Crystal, System, Theory, Remark, Segregation energy from its most stable site in bulk Ir (negative if bound) [eV]
fcc Ir bicrystal with an asymmetric 52.2° Σ75 boundary (3 -4 0)∥(2 -11 10) and interstitial C at the boundary, "ML-potential energy ranking 3 of 160 (1 = lowest energy), solute loading 0.9 atoms per nm²", DFT-r2SCAN, not checked against measurements, -1.72